## Na4SiCN4 [C2/m]
DFT (r2SCAN) results
density: 2.185 g/cm^3
nearest-neighbor distance averaged over all atoms: 1.804 Å
lattice parameter a: 11.41 Å
b: 5.027 Å
lattice parameter c: 5.002 Å
conventional unit cell angle β: 95.07 °

## vacancy-ordered double perovskite Cs2HfI6
hybrid DFT (HSE06) results
calculated energy band gap: 3.16 eV

## orthorhombic SnSi5 [Imm2, no. 44], -4.5% uniaxial strain parallel to [001]
DFT-PBEsol results
atomic volume: 21.6 Å³ per atom

## tetragonal MgHfCu2 [P4/mmm, no. 123]
PET-OMat-S (machine-learned potential) results
compression modulus: 76 GPa

## trigonal ScTi [P-3m1, no. 164], periodic 4/4 multilayer
DFT-PBEsol results
density: 3.880 g/cm^3
nearest-neighbor distance averaged over all atoms: 2.918 Å
lattice parameter a: 3.075 Å
lattice parameter c: 19.40 Å
mean nearest-neighbour (NN) distance of titanium for a coordination number of 12: 2.966 Å
mean nearest-neighbour (NN) distance of scandium for a coordination number of 12: 3.118 Å

## NaLiZnSe2 [P3m1]
DFT (r2SCAN) results
density: 4.033 g/cm^3
nearest-neighbor distance averaged over all atoms: 2.560 Å
lattice parameter a: 4.133 Å
lattice parameter c: 7.050 Å
Se-site bond distance averaged over the first neighbor shell: 2.502 Å

## HfAgGa [Amm2]
PET-OMat-S (machine-learned potential) results
GH: 53.62 GPa
polycrystalline Young's modulus (Hill): 139.4 GPa
maximum phonon frequency at Γ (simulation cell): 211.4 cm⁻¹
Poisson's ratio from the Hill-averaged bulk and shear moduli: 0.300
polycrystalline longitudinal elastic wave velocity vl: 4.166 km s⁻¹
vt (polycrystal): 2.226 km s⁻¹

## MoRh3Zn2 [P4/mmm]
hybrid DFT (HSE06) results
D(E) averaged from about 0.2 eV below to about 0.2 eV above EF: 0.441 states/eV per atom